Calculated properties

According to PET-OMat-S (machine-learned potential), SnTi$_{2}$S$_{2}$SeTe$_{3}$ (P1) (remark: doubtful: it includes the strain energy of another functional's geometry) has a formation energy from the elements of -0.69 eV/atom.
According to HSE06 hybrid DFT, CaZnPb (P63mc) (remark: doubtful: it includes the strain energy of another functional's geometry) has a formation energy from the elements of -0.44 eV/atom.
According to HSE06 hybrid DFT, GaZnAg$_{2}$Ca$_{4}$ (R-3m) (remark: doubtful: it includes the strain energy of another functional's geometry) has a formation energy from the elements of -0.28 eV/atom.
At the r2SCAN meta-GGA level, PtRhFeMg (F-43m) shows a formation energy from the elements of -0.49 eV/atom.
At the MACE-MPA-0 (machine-learned potential) level, SnInBa$_{2}$As (P2$_{1}$/m) shows a formation energy from the elements of -0.72 eV/atom.
According to r2SCAN+D3(BJ), In3GaAl2P6 (Cm) (remark: doubtful: it includes the strain energy of another functional's geometry) has a formation energy from the elements of -0.50 eV/atom.
At the r2SCAN meta-GGA level, HfCo4As2 (P42/mnm) (remark: doubtful) shows a formation energy from the elements of -0.35 eV/atom.
At the optPBE-vdW level, ordered Mg$_{0.25}$Cd$_{0.25}$Zn$_{0.5}$Te (Pm) (remark: doubtful: it includes the strain energy of another functional's geometry) shows a formation energy from the elements of -0.55 eV/atom.
At the OFR2 level, ordered InP$_{0.75}$Sb$_{0.25}$ (R3m) (remark: doubtful: it includes the strain energy of another functional's geometry) shows a formation energy from the elements of -0.24 eV/atom.
According to DFT (PBEsol), Y$_{4}$N$_{3}$ (R-3m) has a formation energy from the elements of -1.60 eV/atom.
According to PET-OMat-S (machine-learned potential), Co$_{5}$FeMn$_{6}$ (Immm) has a formation energy from the elements of -0.03 eV/atom.
At the PET-MAD-S 1.6 (machine-learned potential) level, CdAg$_{2}$GeS$_{4}$ (Pna2$_{1}$) shows a formation energy from the elements of -0.47 eV/atom.
At the HSE06 hybrid DFT level, InZnPtZr (F-43m) (remark: doubtful: it includes the strain energy of another functional's geometry) shows a formation energy from the elements of -0.67 eV/atom.
According to r2SCAN+rVV10, a two-dimensional structure of Sb$_{6}$S$_{4}$Se$_{2}$Te$_{3}$ (Cm) (layer count 1) (remark: doubtful: it includes the strain energy of another functional's geometry) has a formation energy from the elements of -0.19 eV/atom.
At the HSE06 hybrid DFT level, magnesium tetraphosphide (P2$_{1}$/c) shows a formation energy from the elements of -0.38 eV/atom.
According to BEEF-vdW, WTaN$_{2}$ (Cmc2$_{1}$) (remark: doubtful: it includes the strain energy of another functional's geometry) has a formation energy from the elements of -0.54 eV/atom.